Crystal; Symmetry; System; Theory; Remark; Result
Al1 As1 In4 P4; Cm, monoclinic; neutral As_i center, 30 atoms/cell; LAK; doubtful; total spin magnetic moment of the cell 1 Bohr magnetons
B1 Ba1 F2 In1 O3; P-62c, hexagonal; neutral V_Ba center, 48 atoms/cell; r²SCAN; -; "total spin magnetic moment of the cell 2 Bohr magnetons; highest spin magnetic moment among all atomic sites 0.081 Bohr magnetons"
Ga3Al3NAs5; Pmm2; neutral Ga vacancy (site 1 of 3), 24-atom cell; GGA-PBE; doubtful: the moment doesn't fit the electron count, so bands are partly filled on this k-mesh; "total spin magnetic moment of the cell 1.13 Bohr magnetons; highest spin magnetic moment among all atomic sites 0.377 Bohr magnetons"
ordered AlSe0.75S0.25; P3m1, trigonal; Cd_Al center (site 2 of 4), doped at 1 in 16, biaxially strained by +3% in the (0001) plane; LDA; doubtful; "total spin magnetic moment of the cell 0.430 Bohr magnetons; highest spin magnetic moment among all atomic sites 0.097 Bohr magnetons"
Al1 Ga1 In1 N3; Cm, monoclinic; neutral V_In center (site 1 of 2), 24 atoms/cell; PBE+D4; -; "total spin magnetic moment of the cell 3 Bohr magnetons; highest spin magnetic moment among all atomic sites 0.515 Bohr magnetons"
ordered Sn0.2Si0.8C; P3m1, trigonal; neutral V_C center (site 4 of 5), 30 atoms/cell; HSEsol; doubtful: the moment doesn't fit the electron count, so bands are partly filled on this k-mesh; "total spin magnetic moment of the cell 0.667 Bohr magnetons; highest spin magnetic moment among all atomic sites 0.062 Bohr magnetons"
NiPtF6; R-3; neutral Pt-on-Ni antisite, 32-atom cell; GGA-PBEsol; -; "total spin magnetic moment of the cell 5.926 Bohr magnetons; highest spin magnetic moment among all atomic sites 1.621 Bohr magnetons"
GaAl6P7; Cm; Ti substituting for Al (site 3 of 6), 1 in 18; GGA-PBEsol; -; "total spin magnetic moment of the cell 1 Bohr magnetons; highest spin magnetic moment among all atomic sites 0.622 Bohr magnetons"
ordered In0.25Ga0.75Te; P3m1, trigonal; As_Te center (site 1 of 4), x_As = 25%; PBE+D3(BJ); doubtful; "total spin magnetic moment of the cell 0.097 Bohr magnetons; highest spin magnetic moment among all atomic sites 0.024 Bohr magnetons"
yttrium orthoaluminate (YAlO3); R3, rhombohedral; P_O center (next to 2 Al), x_P = 8.33%; LDA; -; "total spin magnetic moment of the cell 1 Bohr magnetons; highest spin magnetic moment among all atomic sites 0.303 Bohr magnetons"
ordered Sn0.5Si0.5O2; Cmmm, orthorhombic; N_O center (4-fold site), 12.5% N doping, +3% biaxial strain in the (010) plane ({110} in the parent tetragonal cell); GGA-PBE; -; "total spin magnetic moment of the cell 1 Bohr magnetons; highest spin magnetic moment among all atomic sites 0.592 Bohr magnetons"
tetragonal palladium sulfide; -; As_S center, 1 in every 16 substituted; SCAN; doubtful: the moment doesn't fit the electron count, so bands are partly filled on this k-mesh; "total spin magnetic moment of the cell 0.630 Bohr magnetons; highest spin magnetic moment among all atomic sites 0.079 Bohr magnetons"
Gd1 In1 N2; R-3m, rhombohedral; neutral V_In center, 28 atoms/cell; GGA-PBE; -; "total spin magnetic moment of the cell 46 Bohr magnetons; highest spin magnetic moment among all atomic sites 6.743 Bohr magnetons"
Na2SeO4; Fddd; neutral Se vacancy, 28-atom cell; r²SCAN; -; total spin magnetic moment of the cell 6 Bohr magnetons
O3 Pb2 Zn1; P4mm, tetragonal; Al_Zn center (site 1 of 2), 1 in every 4 substituted; optB88-vdW; doubtful: the moment doesn't fit the electron count, so bands are partly filled on this k-mesh; "total spin magnetic moment of the cell 0.750 Bohr magnetons; highest spin magnetic moment among all atomic sites 0.132 Bohr magnetons"
rock-salt sodium iodide; -; neutral H_i center, 32 atoms/cell; GGA-PBEsol; -; total spin magnetic moment of the cell 1 Bohr magnetons
CdZn4S4Se; Imm2; neutral Zn vacancy (site 2 of 4), 30-atom cell; r²SCAN; doubtful: the moment doesn't fit the electron count, so bands are partly filled on this k-mesh; "total spin magnetic moment of the cell 1.784 Bohr magnetons; highest spin magnetic moment among all atomic sites 0.179 Bohr magnetons"
alpha-quartz silica; -; Ga_Si center, 1 in every 9 substituted; LDA; -; "total spin magnetic moment of the cell 1 Bohr magnetons; highest spin magnetic moment among all atomic sites 0.198 Bohr magnetons"
Sc3Ga2AlN6; P3m1; Hg substituting for Ga (site 1 of 2), 1 in 6; GGA-PBE; doubtful: the moment doesn't fit the electron count, so bands are partly filled on this k-mesh; "total spin magnetic moment of the cell 0.750 Bohr magnetons; highest spin magnetic moment among all atomic sites 0.105 Bohr magnetons"
Al1 Ga1 N1 P1; R3m, rhombohedral; Zn_Al center, 1 in every 7 substituted; RPBE; doubtful; "total spin magnetic moment of the cell 0.047 Bohr magnetons; highest spin magnetic moment among all atomic sites 0.004 Bohr magnetons"
Hf3 N8 Si3; R3, rhombohedral; C_N center (next to 3 Si), x_C = 6.25%; GGA-PBE; -; "total spin magnetic moment of the cell 1 Bohr magnetons; highest spin magnetic moment among all atomic sites 0.421 Bohr magnetons"
Ga2 In1 N6 Sc3; Cm, monoclinic; neutral V_Sc center (site 2 of 3), 24 atoms/cell; GGA-PBEsol; doubtful: the moment doesn't fit the electron count, so bands are partly filled on this k-mesh; "total spin magnetic moment of the cell 0.782 Bohr magnetons; highest spin magnetic moment among all atomic sites 0.092 Bohr magnetons"
barium calcium tungstate (Ba2CaWO6); I4/m, tetragonal; neutral V_Ca center, 40 atoms/cell; GGA-PBEsol; -; "total spin magnetic moment of the cell 2 Bohr magnetons; highest spin magnetic moment among all atomic sites 0.107 Bohr magnetons"
ordered MoS1.25Se0.75; P3m1, trigonal; In_Mo center (site 1 of 4), 1 in every 12 substituted; vdW-DF; doubtful: the moment doesn't fit the electron count, so bands are partly filled on this k-mesh; "total spin magnetic moment of the cell 0.750 Bohr magnetons; highest spin magnetic moment among all atomic sites 0.215 Bohr magnetons"